Crystal; System; Method; Remark; ¹H Fermi contact hyperfine coupling [MHz]; Smallest-magnitude principal value of the ¹H hyperfine tensor [MHz]; ¹H A-tensor principal value (middle by absolute value) [MHz]; Strongest principal hyperfine coupling to the hydrogen-1 nucleus [MHz]
amorphous InGaZnO4 cooled from the melt at 3 K/ps; "H atom (neighbours Zn at 1.52 Å (which has 3 O), Zn at 2.11 Å (4 O); nearest O at 2.14 and 2.54 Å) at an O vacancy with one H 2.8 Å away (charge 0; as H on metal; the missing O was bonded to 1 Ga and 3 Zn; the metals nearest to the vacant site are Zn at 1.9 Å, In at 2.2 Å, Zn at 2.6 Å, Zn at 2.7 Å and Zn at 3.1 Å)"; r2SCAN meta-GGA; "not checked against measurements; a learned potential made the glass; it may ionize in a larger cell; this form is never the stable one in HSE06"; 41.6; 40.2; 40.9; 43.6